First-principles data

reaction Mo(CO)(N2)(g) + e⁻ → Mo(N2)⁻(g) + CO(g)
functional: PBE0-D3(BJ)//ωB97X-D3(BJ)
remark: not checked against measurements; a ground state's spin is unsure
thermochemical threshold energy at 0 K: 1.10 eV

gas-phase dissociative ionization e⁻ + BF3(py) → BF3⁺ + pyridine + 2 e⁻, py: pyridine
functional: B2GP-PLYP-D3(BJ)//ωB97X-D3(BJ)
remark: not checked against measurements
thermochemical threshold energy at 0 K: 16.44 eV

SiH3⁻ formation from Se(SiH3)2 by gas-phase DEA with loss of neutral Se(SiH3)
functional: ωB97M-V//ωB97X-D3(BJ)
remark: not checked against measurements
thermochemical threshold energy at 0 K: 1.81 eV

gas-phase dissociative electron attachment e⁻ + GaMe2(NEt2) → GaMe(NEt2) + CH3⁻
functional: ωB97M-V//ωB97X-D3(BJ)
remark: not checked against measurements
thermochemical threshold energy at 0 K: 3.25 eV

gas-phase dissociative electron attachment e⁻ + TiMeF2 → TiMeF + F⁻
functional: CCSD(T)//ωB97X-D3(BJ)
remark: not checked against measurements
thermochemical threshold energy at 0 K: 3.26 eV

the gas-phase dissociative ionization e⁻ + PMe2(NCO) → PMe2 + NCO⁺ + 2 e⁻
functional: ωB97M-V//ωB97X-D3(BJ)
remark: not checked against measurements
thermochemical threshold energy at 0 K: 15.58 eV

gas-phase dissociative electron attachment e⁻ + SiCl2(OMe2) → SiCl(OMe2) + Cl⁻
functional: B2GP-PLYP-D3(BJ)//ωB97X-D3(BJ)
remark: not checked against measurements
thermochemical threshold energy at 0 K: 0.87 eV

the gas-phase dissociative ionization e⁻ + TiCp(OMe)2 → Ti(OMe)2 + Cp⁺ + 2 e⁻
functional: B2GP-PLYP-D3(BJ)//ωB97X-D3(BJ)
remark: not checked against measurements
thermochemical threshold energy at 0 K: 12.27 eV

the gas-phase dissociative electron attachment e⁻ + TiClI → TiCl + I⁻
functional: B2GP-PLYP-D3(BJ)//ωB97X-D3(BJ)
remark: not checked against measurements
thermochemical threshold energy at 0 K: 0.79 eV

gas-phase dissociative ionization e⁻ + Rh(hfac)(CO)2 → Rh(hfac)(CO) + CO⁺ + 2 e⁻, hfac: hexafluoroacetylacetonato
functional: B2GP-PLYP-D3(BJ)//ωB97X-D3(BJ)
remark: not checked against measurements
thermochemical threshold energy at 0 K: 16.48 eV

gas-phase electron-impact dissociative ionization e + CF3COOH → CF3CO⁺ + OH + 2e, parent molecule: trifluoroacetic acid
functional: PBE0-D3(BJ)//ωB97X-D3(BJ)
thermochemical threshold energy at 0 K: 13.35 eV

H-atom loss on electron ionization of gaseous CH3CF=CH2 (products: CH3CFCH⁺ + H + 2 e⁻), parent molecule: 2-fluoropropene
functional: B2GP-PLYP-D3(BJ)//ωB97X-D3(BJ)
remark: this method's mean absolute error is over its lab check's limit
thermochemical threshold energy at 0 K: 13.86 eV

loss of F⁻ from WF(OH) on gas-phase electron attachment to leave neutral W(OH)
functional: PBE0-D3(BJ)//ωB97X-D3(BJ)
remark: not checked against measurements; a ground state's spin is unsure
thermochemical threshold energy at 0 K: 3.01 eV

the gas-phase dissociative ionization e⁻ + ReI3 → ReI2⁺ + I + 2 e⁻
functional: PBE0-D3(BJ)//ωB97X-D3(BJ)
remark: not checked against measurements
thermochemical threshold energy at 0 K: 10.55 eV

e + H2S → H + SH+ + 2e (dissociative ionization, gas phase)
functional: B2GP-PLYP-D3(BJ)//ωB97X-D3(BJ)
remark: not checked against measurements
thermochemical threshold energy at 0 K: 14.02 eV

the gas-phase dissociative ionization e⁻ + SiOF → SiF⁺ + O + 2 e⁻
functional: ωB97M-V//ωB97X-D3(BJ)
remark: not checked against measurements
thermochemical threshold energy at 0 K: 12.76 eV